r²SCAN+rVV10 run on non-crystalline HfO2 with 6.7 surface OH groups per square nanometer, reaction HfCl4 → HfCl3* + Cl* at a full inhibitor layer of methanethiol (bound by MeSH + OH* → CH3S* + H2O; 3.3 per nm²), in-plane cell area 1.19 nm² (remark: not checked against measurements; one patch of a glass that a learned potential made) finished: reaction energy (from the separated reactants to the adsorbed products) = -1.54 eV
transition-state theory on r²SCAN+rVV10 run on bare TiN(100) surface, MoCl5 adsorbed on a full inhibitor layer of diethyl sulfide (bound by Et2S → C2H5S* + C2H5*; 2.2 per nm²), less one molecule per cell,, in-plane cell area 1.78 nm² (remark: not checked against measurements; its electronic state is in doubt; with estimated vibrations) finished: log10 of the prefactor of molecular desorption in s⁻¹ (400 °C) = 19.3
r²SCAN+rVV10 run on amorphous Si3N4 with 4.3 NH2 and 4.3 NH per nm², MoCl5 adsorbed on a full inhibitor layer of phenol (bound by phenol → C6H5O* + H*; 1.7 per nm²), less one molecule per cell,, 1.16 nm² cell (remark: not checked against measurements; its electronic state is in doubt; one patch of a glass that a learned potential made; the slab has a lower form) finished: molecular adsorption energy (negative if bound) = -1.56 eV
HSE06-D3(BJ)//r²SCAN+rVV10 run on wurtzite CoO(0001) with 5.7 bridging OH per nm² (a model of cobalt's native oxide), carrying the product of MoO2Cl2 → MoO2Cl* + Cl*, reaction MoO2Cl* + H2 → MoHO2* + HCl, in-plane cell area 1.40 nm² (remark: not checked against measurements) finished: activation barrier (from the adsorbed state) = 1.04 eV, transition-state energy (relative to the separated reactants) = 1.19 eV, reaction energy (from the separated reactants to the adsorbed products) = 0.95 eV, reaction energy (from the separated reactants to the separated products) = 1.16 eV, desorption energy of the gaseous product = 0.21 eV
r²SCAN+rVV10 run on hydroxylated monoclinic ZrO2(-111) with 4.5 bridging OH nm⁻², tris(acetylacetonato)ruthenium adsorbed, in-plane cell area 1.33 nm² (remark: not checked against measurements; a lower, reacted state exists) finished: molecular adsorption energy (negative if bound) = -1.35 eV
HSE06-D3(BJ)//r²SCAN+rVV10 run on non-crystalline SiO2 with 4.1 surface OH groups per square nanometer, reaction O-H* + MoO2Cl2 → O-MoO2Cl* + HCl at a full inhibitor layer of (dimethylamino)dimethyl(octyl)silane (bound by SiMe2(nOct)(NMe2) + H* → SiC10H23* + C2H7N; 2.8 per nm²), less one molecule per cell,, in-plane cell area 1.45 nm² (remark: not checked against measurements; one patch of a glass that a learned potential made; the reference layer relaxed to a lower form; the slab has a lower form) finished: transition-state energy (relative to the separated reactants) = 0.22 eV, activation barrier (from the adsorbed state) = 0.99 eV, reaction energy (from the separated reactants to the adsorbed products) = 0.11 eV, reaction energy (from the separated reactants to the separated products) = 0.06 eV
optB88-vdW//r²SCAN+rVV10 run on (2×2)-O/Ru(0001) with 1/4 ML of O at hcp sites, reaction Ru(EtCp)2 → C14H17Ru* + H* (by C-H scission, on the surface's metal atoms; Ru(EtCp)2 = bis(ethylcyclopentadienyl)ruthenium) at a full inhibitor layer of butanethiol (bound by BuSH → C4H9S* + ½ H2; 5.7 per nm²), less one molecule per cell,, in-plane cell area 1.76 nm² (remark: not checked against measurements; the reference layer relaxed to a lower form) finished: reaction energy (from the separated reactants to the adsorbed products) = 1.10 eV
transition-state theory on rev-vdW-DF2//r²SCAN+rVV10 run on bare (110) face of tungsten, W(CO)6 adsorbed on a full inhibitor layer of butanethiol (bound by BuSH → C4H9S* + ½ H2; 6.1 per nm²), less one molecule per cell,, 1.48 nm² supercell, gas pressure 10 Pa (remark: not checked against measurements; the reference layer relaxed to a lower form; with estimated vibrations) finished: log10 of the equilibrium fractional coverage by the intact molecule, ignoring reactions (250 °C) = -9.1